DFT results

## clean RuAl(110) surface after uptake of 8.0 F atoms/nm², reaction HF(g) → F(surface) + 1/2 H2(g), periodic surface cell, 1.00 nm² in area
r2SCAN+rVV10 results
remark: this method missed its lab check; a rebuilt layer, which a real surface needn't reach; r2SCAN+rVV10's magnetism here may be an artefact
mean energy change of the reaction on going from zero to this coverage: -1.44 eV

## zinc-blende SiGe (F-43m), B on Si's site next to a vacancy of Si, an ordered alloy, charge 0, spin 1/2, about Cs symmetry, nucleus: Si with 4 Ge at 2.39 to 2.44 Å, 5.91 Å from the atom with the most spin, mean of 2 alike
HSE results
local spin population from Voronoi analysis: 0.032 electrons
net s-electron spin within the atom's projector augmented-wave sphere: 0.002 electrons
atomic p spin population ρ_p (PAW sphere): 0.013 electrons
integrated d spin density inside the atomic PAW sphere: 0.001 electrons

## amorphous phase of In-Ga-Zn-O with 1:1:4 cation stoichiometry, O atom (bonded to 1 In and 2 Zn; 3.36 Å from the defect) at an O vacancy (charge 0; the missing O was bonded to 1 In, 1 Ga and 1 Zn; nearest metals In at 1.1 Å, Zn at 1.8 Å, Ga at 2.9 Å, Zn at 3.1 Å and Zn at 3.3 Å)
LAK on r2SCAN geometries results
remark: such values missed their lab check; a learned potential made the glass
electric quadrupole coupling constant C_Q of the O-17 nucleus: 3.77 MHz

## a-GaZnO (Ga:Zn = 5:1), O atom (bonded to 2 Ga and 1 Zn; 2.64 Å from the defect) at interstitial H (charge -1; as H on metal; nearest metals Zn at 1.7 Å, Ga at 1.7 Å, Zn at 3.1 Å, Ga at 3.2 Å and Zn at 3.2 Å)
HSE06 on r2SCAN geometries results
remark: such values missed their lab check; a learned potential made the glass; usually not the lowest form at this charge; includes a lasting rearrangement of the glass
electric quadrupole coupling constant C_Q of the O-17 nucleus: 6.18 MHz